compound	system	functional	remark	Co 2p3/2 CLS relative to the substrate component [eV]
pristine Co(0001)	surface Co atom (bonded to 9 Co, and to C and Mo of the adsorbate; 0.1 Å above the adsorbate-free surface's top heavy atom; one of 3 alike) beside the adsorbed product of the step Mo(CO)6 → Mo(CO)5* + CO*, adsorption density 1.19 nm⁻²	PBEsol ΔSCF on r²SCAN+rVV10 geometries	its lab check passed, but had no case like this; the product may have lower forms; about the mean of a spin-split line	-0.12